{"compound": "initially bare Si(100), with buckled dimers (p(2×2)), after adding 13.5 F per nm²", "system": "one impact of a neutral 15 eV Ar atom, incident along the normal, on a line that passes 0.72 Å from F 1.0 Å above the top and 1.81 Å from Si 0.2 Å below the top, slab at 0 K", "method": "PBEsol molecular dynamics", "remark": "not checked against measurements; one trajectory, not a mean", "number of the slab's bonds left broken (between the atoms that remain, after relaxing)": 3, "number of new bonds in the slab (between the atoms that remain, after relaxing)": 3}